When hexagonal TaZnPd6 (space group P-6m2) is calculated with BLYP, the D(E) averaged from about 0.2 eV below to about 0.2 eV above EF is 0.301 states/eV per atom.

We ran revTPSS on WNi4 (space group I4/m) and found that its D(E) averaged from about 0.2 eV below to about 0.2 eV above EF is 0.931 states/eV per atom.

We ran N12 on tetragonal V3Zn2 (space group I4/mmm) (+1.5% uniaxial deformation along [110]) and found that its D(E) averaged from about 0.2 eV below to about 0.2 eV above EF is 0.845 states/eV per atom, its E_strain is -0.301 meV per atom and its uniaxial normal stress (compression negative) is -0.586 GPa.

When rhombohedral MoAg (space group R-3m) is calculated with DFT-HSE06, the D(E) averaged from about 0.2 eV below to about 0.2 eV above EF is 0.544 states/eV per atom and the average vF is 8.503 10⁵ m/s.

We ran DFT-HSE06 on cubic Mn6FeGaO2 (space group Fm-3m) and found that its D(E) averaged from about 0.2 eV below to about 0.2 eV above EF is 0.176 states/eV per atom, its electron spin polarization in an energy window around EF is -64.99 % and its maximum local spin moment is 3.505 μB.

When LaPd4Al3 (space group C2/m) is calculated with DFT-PBEsol (remark: doubtful: it relaxed to a cell whose proportions differ from the given one's by over 8%), the D(E) averaged from about 0.2 eV below to about 0.2 eV above EF is 0.507 states/eV per atom.

We ran DFT-PBEsol on tetragonal Co3Ni5 (space group P4/mmm) (in the unit cell of Co3Cu5) and found that its D(E) averaged from about 0.2 eV below to about 0.2 eV above EF is 1.067 states/eV per atom, its electron spin polarization in an energy window around EF is -70.04 %, its maximum local spin moment is 1.752 μB and its orbital moment m_orb of the most strongly magnetic element is 0.085 μB.

We ran HLE17 on CuO2F (space group C2221) (-3% biaxial strain in the (001) plane) and found that its D(E) averaged from about 0.2 eV below to about 0.2 eV above EF is 0.202 states/eV per atom.

We ran DFT-HSE06 on Fe2Pd3Ni3 (space group Pmmm) (-2% biaxial strain in the (001) plane) and found that its D(E) averaged from about 0.2 eV below to about 0.2 eV above EF is 0.285 states/eV per atom, its electron spin polarization in an energy window around EF is -29.24 % and its maximum local spin moment is 3.584 μB.

We ran MS0 on tetragonal CaPd2SiP (space group I4mm) and found that its D(E) averaged from about 0.2 eV below to about 0.2 eV above EF is 0.418 states/eV per atom.

We ran DFT-r2SCAN on rhombohedral Sr2RhAl (space group R3m) and found that its D(E) averaged from about 0.2 eV below to about 0.2 eV above EF is 0.641 states/eV per atom, its average vF is 4.200 10⁵ m/s, its G_VRH is 8.89 GPa, its polycrystalline Young's modulus (Hill) is 24.10 GPa, its C11 is 60.66 GPa and its C12 is 36.94 GPa.

We ran LAK on Ti3Co2Au3 (space group P-62m) (+1.12% shear strain between [11-20] and [0001]) and found that its D(E) averaged from about 0.2 eV below to about 0.2 eV above EF is 0.656 states/eV per atom.

When monoclinic Mn3AlTe6 (space group Pm) (at p = 4.5 GPa) is calculated with DFT-PBEsol (remark: doubtful: the average over energy may be far from the value at the Fermi level itself, and can even change the other way), the D(E) averaged from about 0.2 eV below to about 0.2 eV above EF is 0.499 states/eV per atom.

When a two-dimensional crystal of VOCl (vanadium(III) oxychloride) (both in-plane lattice constants changed by +2.4%) is calculated with DFT-PBEsol, the D(E) averaged from about 0.2 eV below to about 0.2 eV above EF is 0.775 states/eV per atom, the electron spin polarization in an energy window around EF is 99.74 %, the maximum local spin moment is 1.803 μB, the E_strain is 11.20 meV per atom and the mean normal membrane stress (tension positive) is 3.664 N/m.

When AgCuBi (space group I4/mmm) is calculated with DFT (LDA), the D(E) averaged from about 0.2 eV below to about 0.2 eV above EF is 0.424 states/eV per atom, the G_VRH is 23.57 GPa, the polycrystalline Young's modulus (Hill) is 65.08 GPa, the C11 is 128.1 GPa, the C12 is 54.69 GPa and the C13 is 81.29 GPa.

We ran DFT-PBEsol on orthorhombic Pt3Ag5 (space group Cmmm) (remark: doubtful) and found that its D(E) averaged from about 0.2 eV below to about 0.2 eV above EF is 0.414 states/eV per atom.

We ran DFT-r2SCAN on Au2CoSn (space group Fm-3m) (remark: not the ground state) and found that its D(E) averaged from about 0.2 eV below to about 0.2 eV above EF is 0.498 states/eV per atom, its average vF is 5.378 10⁵ m/s, its electron spin polarization in an energy window around EF is -49.54 % and its maximum local spin moment is 2.080 μB.

When tetragonal NbIrGa5 (space group P4/mmm) (at p = 5 GPa) is calculated with DFT-HSE06, the D(E) averaged from about 0.2 eV below to about 0.2 eV above EF is 0.317 states/eV per atom.

When rhombohedral HfZrNbSe6 (space group R3) is calculated with r2SCAN+D3(BJ), the D(E) averaged from about 0.2 eV below to about 0.2 eV above EF is 0.480 states/eV per atom.

When 2H-NbS2 (space group P63/mmc) (-1% uniaxial strain along [11-20]) is calculated with GFN1-xTB (tight binding) (remark: doubtful: this method may have relaxed the cell to another structure than the given one), the D(E) averaged from about 0.2 eV below to about 0.2 eV above EF is 1.367 states/eV per atom, the E_strain is -0.585 meV per atom and the uniaxial normal stress (compression negative) is -0.539 GPa.

We ran MS-PBEl on tetragonal MoCu8 (space group I4/mmm) and found that its D(E) averaged from about 0.2 eV below to about 0.2 eV above EF is 0.474 states/eV per atom.

When cubic Au6BBi2 (space group Fm-3m) (in the unit cell of Pd6BBi2) is calculated with rev-vdW-DF2, the D(E) averaged from about 0.2 eV below to about 0.2 eV above EF is 0.344 states/eV per atom.

We ran DFT (LDA) on tetragonal MoCo4Al5 (space group P4/mmm) and found that its D(E) averaged from about 0.2 eV below to about 0.2 eV above EF is 0.664 states/eV per atom.

When EuPd3B (space group Pm-3m) is calculated with DFT-PBEsol, the D(E) averaged from about 0.2 eV below to about 0.2 eV above EF is 2.015 states/eV per atom, the electron spin polarization in an energy window around EF is 62.67 %, the C11 is 199.6 GPa, the C12 is 111.2 GPa, the C44 is -9.40 GPa and the maximum local spin moment is 6.649 μB.

When monoclinic PdNiGe2 (space group P2_1/m) (at p = 6 GPa) is calculated with BEEF-vdW, the D(E) averaged from about 0.2 eV below to about 0.2 eV above EF is 0.338 states/eV per atom.

When tetragonal PdCu8 (space group I4/mmm) (+2.4% uniaxial deformation along [001]) is calculated with DFT (LDA) (remark: doubtful: the k-mesh, or the interpolation on it, may be too coarse), the D(E) averaged from about 0.2 eV below to about 0.2 eV above EF is 0.276 states/eV per atom.

When CrAg3Se4 (space group P-43m) is calculated with TASK, the D(E) averaged from about 0.2 eV below to about 0.2 eV above EF is 0.453 states/eV per atom, the electron spin polarization in an energy window around EF is 59.36 % and the maximum local spin moment is 2.665 μB.

We ran PBEsol+SOC on tetragonal YMnSb2 (space group P4/nmm) and found that its D(E) averaged from about 0.2 eV below to about 0.2 eV above EF is 0.864 states/eV per atom, its maximum local spin moment is 3.121 μB and its max. abs. orbital moment on a single atom is 0.054 μB.

We ran DFT (LDA) on tetragonal Ag4SnSb (space group P4mm) and found that its D(E) averaged from about 0.2 eV below to about 0.2 eV above EF is 0.276 states/eV per atom.

When rhombohedral Sc2InS (space group R3m) is calculated with WC, the D(E) averaged from about 0.2 eV below to about 0.2 eV above EF is 0.579 states/eV per atom and the average vF is 3.496 10⁵ m/s.

When CsCl-type RhIn (+3% (001) biaxial strain) is calculated with DFT (LDA), the D(E) averaged from about 0.2 eV below to about 0.2 eV above EF is 0.545 states/eV per atom and the average vF is 4.174 10⁵ m/s.

We ran DFT-PBEsol on tetragonal Ag9Cu (space group P4/m) and found that its D(E) averaged from about 0.2 eV below to about 0.2 eV above EF is 0.261 states/eV per atom.